PET-OMat-S (machine-learned potential) predicts that a V_Cs× center (next to 1 P) in ordered CsSrP0.5As0.5 [No. 99] (24-atom supercell, referenced to the pure elements) has a defect formation enthalpy ΔH_f of 1.23 eV. GGA-PBEsol predicts that a V_S× center (6-fold site) in β-BiCsS2 (32-atom supercell, referenced to the pure elements) has a defect formation enthalpy ΔH_f of 1.56 eV.